First-principles data

formula & system & functional & remark & stable charge state in the p-type limit (E$_F$ at the top of the 4H-SiC valence band) [e] & lowest-formation-energy charge state at the 4H-SiC conduction band minimum [e] \\
\hline
missing C atom near the SiO$_2$/4H-SiC(11$\bar{2}$0) interface & 4-fold Si-coordinated site in 4H-SiC, 6.9 Å away from interface 1 & HISS & one site in one model; shallow levels aren't counted & 2 & -2 \\